DFT results

According to r²SCAN, an O atom (bonded to 3 In and 1 Zn; 3.71 Å from the defect) at an O vacancy (charge 0; the missing O was bonded to 3 In; nearest metals In at 1.8 Å, In at 1.9 Å, In at 2.2 Å, Zn at 3.4 Å and Zn at 3.5 Å) in In-Zn-O in the amorphous phase (In:Zn at. ratio 5:1) (remark: such values missed their lab check; a learned potential made the glass; it may ionize in a larger cell; includes a lasting rearrangement of the glass) has a ¹⁷O quadrupole coupling C_Q (eQV_zz/h) of 1.90 MHz and a ηQ of 0.04. According to r2SCAN on HSE06 geometries, a complex of a substitutional cadmium impurity at the gallium site and a substitutional cadmium impurity at the gallium site in wurtzite GaN (charge +1, spin 3/2, about C1 symmetry, nucleus: Cd with 4 N at 2.12 to 2.23 Å, part of the defect, 2.17 Å from the atom with the most spin) (remark: the isotropic part lacks core polarization) has an A_iso(¹¹¹Cd) of 153 MHz and an axial part (A∥ − a_iso)/2 of the cadmium-111 hyperfine interaction of 5.42 MHz. At the LAK on r2SCAN geometries level, an O atom (of a hydroxyl; neighbours Ga at 2.02 Å (which has 5 O), In at 2.17 Å (6 O), Zn at 2.23 Å (4 O); H at 0.969 Å; 0.97 Å from the defect) at interstitial H (charge -1; as a hydroxyl; nearest metals Ga at 2.5 Å, Zn at 2.7 Å, In at 2.7 Å, Ga at 3.0 Å and In at 3.0 Å) in amorphous In-Ga-Zn-O (In:Ga:Zn = 1:4:1) (remark: such values missed their lab check; a learned potential made the glass; it may ionize in a larger cell; metals trap two of the electrons, and in HSE06 such forms are almost never as stable as charge +1; includes a lasting rearrangement of the glass) shows a ¹⁷O quadrupole coupling C_Q (eQV_zz/h) of -6.60 MHz and a ηQ of 0.23. According to r2SCAN ΔSCF on r2SCAN+rVV10 geometries, a surface Si atom (bonded to 3 N, and to F of the adsorbate; 0.4 Å below the adsorbate-free surface's top heavy atom) beside intact adsorbed CF4 on clean (0001) surface of β-Si3N4 (θ = 0.67 nm⁻²) (remark: its lab check passed, but had no case like this; the surface is metastable, as it has a lower form; at best metastable, as a reacted form is lower) has a binding energy Eb of the silicon 2p3/2 level with respect to the vacuum level of the surface without adsorbates (calibrated to one measured line) of 107.61 eV, a ΔBE(Si 2p3/2) vs. the substrate peak of 0.80 eV, an initial-state contribution to the substrate-referenced silicon 2p3/2 binding-energy shift of 0.72 eV and a final-state relaxation term in BE(Si 2p3/2) − BE(substrate Si 2p3/2) of 0.08 eV. At the PBEsol ΔSCF on r2SCAN geometries level, a complex of a substitutional silicon impurity at the gallium site and a substitutional oxygen impurity at the phosphorus site in zinc-blende GaP (charge 0, atom: Si with 1 O at 1.62 Å and 3 P at 2.26 to 2.37 Å, part of the defect) (remark: such values missed their lab check; one k-point can split like atoms by about 0.3 eV; the frozen core may make Si's shifts 10 to 20% too large) shows a Si 2p core-level binding energy shift relative to substitutional Si on the Ga site in charge state +1 of -0.16 eV. At the PBEsol on r2SCAN geometries level, amorphous Zr2Al2O7 with one added Co atom (+1 charge state, Fermi level at the middle of the gap, averaged over supercells using the most stable site in each) (remark: not checked against measurements; a learned potential made the glass) shows a formation energy in the Co-rich limit (bulk Co reference) of 1.66 eV and an insertion energy relative to an isolated Co atom of -4.16 eV. At the r²SCAN level, an O atom (bonded to 2 In and 2 Zn; 3.64 Å from the defect) at interstitial H (charge -1; as a hydroxyl; nearest metals Zn at 2.2 Å, Zn at 2.2 Å, Zn at 2.6 Å, In at 2.7 Å and In at 2.9 Å) in In-Zn-O in the amorphous phase (In:Zn at. ratio 1:2) (remark: such values missed their lab check; a learned potential made the glass; it may ionize in a larger cell; metals trap two of the electrons, and in HSE06 such forms are almost never as stable as charge +1) shows a ¹⁷O quadrupole coupling C_Q (eQV_zz/h) of 2.73 MHz and a ηQ of 0.23. At the r2SCAN+rVV10 level, the reaction O-SiH2(NHtBu)* + O → O-SiH(NHtBu)* + OH (hydrogen abstraction by a radical; following O-H* + SiH2(NHtBu)2 → O-SiH2(NHtBu)* + tBuNH2; the grafted Si is bonded to one O of the surface) on α-cristobalite SiO2(101) surface with 4.9 single silanol groups/nm² (cell area 1.63 nm²) (remark: not checked against measurements; no saddle was found) shows an Ea from the initial state of the path of 0.00 eV and a maximum rise in energy from any state to a later one on the full reaction and desorption profile of 0.22 eV.